First-principles data

* monoclinic Ba1 Ca1 Mg1 in C2/m, No. 12, Pb_{Mg}, substituted fraction x = 1/12: r2SCAN length of lattice vector a 12.13 angstrom, cell parameter along the b axis 7.167 angstrom, lattice constant c 7.412 angstrom, mean dopant-site bond length (CN = 12) 3.805 angstrom, relative change in mean atomic volume -0.999 %